Simulation summary

Tl5BiTe4 (C2/m) | DFT-PBEsol | ΘD (elastic): 101.1 K
Sn6Se4S (C2) | PET-OMAD-S (machine-learned potential) | ΘD (elastic): 154.7 K
Ag2CaTeSe4 (Imma) | DFT-PBEsol | ΘD (elastic): 206.6 K
HfMgAs (Fmmm) | DFT (r2SCAN) | ΘD (elastic): 310.4 K
Al2Ni2Ru3Ti3 (Amm2) | DFT-PBEsol | ΘD (elastic): 488.7 K
Al4NPAs2 (I-42m) | GFN1-xTB (tight binding) | ΘD (elastic): 392.2 K
SnPt2Sr2 (C2/c) | DFT-PBEsol | ΘD (elastic): 213.1 K
Ta2ReMn (Pmma) | DFT (r2SCAN) | ΘD (elastic): 397.8 K
Zn2AuCa (Cmcm) | DFT-PBEsol | ΘD (elastic): 216.1 K
Cu3Pt3Ag2 (R-3m) | PET-OMat-S (machine-learned potential) | ΘD (elastic): 266.9 K
Sc6As5Se (C2/m) | DFT (r2SCAN) | ΘD (elastic): 433.3 K
Hf2NbVN4 (Cm) | DFT-PBEsol | ΘD (elastic): 574.7 K
CdMg5SSe5 (P31m) | DFT (r2SCAN) | ΘD (elastic): 252.4 K
AgIBr2 (C2/m) | DFT-PBEsol | ΘD (elastic): 115.2 K
VW4Si10 (Fmmm) | DFT-PBEsol | ΘD (elastic): 614.4 K
Mg2AuGaSe4 (I-42m) | DFT-PBEsol | ΘD (elastic): 200.0 K